DFT results

Task: estimate the r2SCAN with half a core hole result for an O atom (neighbours Ga at 1.83 Å (which has 4 O), In at 2.11 Å (6 O), In at 2.18 Å (6 O), In at 2.27 Å (6 O)) in amorphous InGaZnO4 (pristine, quenched model 5, 1 eV broadening, energies calibrated against the measured ZnO peak) (remark: such values missed their lab check; a learned potential made the glass).
Answer: O K-edge absorption threshold (taken at a cross-section of 0.25 Mb) 532.42 eV, centroid energy of the O K-edge absorption spectrum between 528 and 548 eV 539.06 eV, photon energy of the 1st of 2 absorption maxima at the oxygen K edge 533.9 eV and position of the 2nd of 2 oxygen K-edge absorption peaks 538.9 eV